Calculated properties

Ta18AlGe11 (C2) by DFT-r2SCAN => E_f -0.3 eV/atom
Ruddlesden–Popper K2SrTa2O7 by DFT-r2SCAN => E_f -3.0 eV/atom
yttrium iron silicide Y3Fe2Si3 (Cmcm) by DFT-r2SCAN => E_f -0.6 eV/atom
thallium lead iodide Tl6PbI8 (R-3) by r2SCAN+rVV10 => E_f -0.7 eV/atom
CrNbSe5 (P21/m) by r2SCAN+rVV10 => E_f -0.8 eV/atom
MgBe7Cd8Sn16P32 (P-4) by r2SCANh => E_f -0.2 eV/atom
praseodymium tin hydride PrSnH (Cmcm) by DFT-r2SCAN => E_f -0.8 eV/atom
praseodymium iron ruthenium silicide Pr2FeRuSi2 (P-4m2) by DFT-r2SCAN => E_f -0.6 eV/atom
gallium rhodium tin oxide Ga16RhSn7O32 (Cm) by DFT-r2SCAN => E_f -1.8 eV/atom
intermetallic Ti5Al3 (I4/mcm) by DFT-r2SCAN => E_f -0.3 eV/atom
ordered Hg0.4Cd0.4Zn0.2Te (C2) by r2SCAN+rVV10 => E_f -0.4 eV/atom
Hf8C3N4 (C2/m) by DFT-r2SCAN => E_f -1.5 eV/atom
K3DyAs2S8 (C2/c) by r2SCAN+rVV10 => E_f -1.1 eV/atom
Cs2ZrGe3O9 (P63/m) by DFT-r2SCAN => E_f -2.3 eV/atom
Ba2Zr3S8 (C2/m) by DFT-r2SCAN => E_f -2.0 eV/atom
nickel bismuth telluride Ni2BiTe (P-6m2) by DFT-PBEsol => E_f -0.2 eV/atom
rhombohedral Ba2BiSbO6 by r2SCAN+rVV10 => E_f -2.3 eV/atom
intermetallic NbMo4 (I4/mmm) by DFT-r2SCAN => E_f -0.1 eV/atom
rubidium nickel oxide Rb2NiO2 (I4/mmm) by r2SCANh => E_f -1.4 eV/atom
ε-TaN (P-62m) by revTPSS => E_f -1.2 eV/atom [observed: TaN (phase not stated): formation enthalpy = -58.2 kcal/mol (298 K)]
In4As3Se (Pm-3m) by r2SCAN+rVV10 => E_f -0.3 eV/atom
intermetallic BaMg4Ga2 (Cmmm) by DFT-r2SCAN => E_f -0.3 eV/atom
intermetallic La3Mg7In4 (C2/m) by DFT-r2SCAN => E_f -0.4 eV/atom
hafnium cadmium nitride Hf4Cd2N (Fd-3m) by r2SCAN+rVV10 => E_f -0.5 eV/atom
MoPt5 (Cmmm) by DFT-r2SCAN => E_f -0.2 eV/atom
barium gadolinium zinc oxide BaGd2ZnO5 (Pnma) by DFT-r2SCAN => E_f -3.1 eV/atom
AgScSeS (R3m) by r2SCAN+rVV10 => E_f -1.4 eV/atom
La(CN2)Cl (P21/m) by r2SCAN+rVV10 => E_f -1.5 eV/atom
Cu8NiGa7O16 (P1) by DFT-r2SCAN => E_f -1.3 eV/atom
Cu3Co3Te2O12 (I213) by r2SCAN+U => E_f -1.1 eV/atom
AgAlTe2 (I-42d) by DFT-r2SCAN => E_f -0.4 eV/atom
ordered CuIn0.5Al0.5SeS (P1) by r2SCANh => E_f -0.8 eV/atom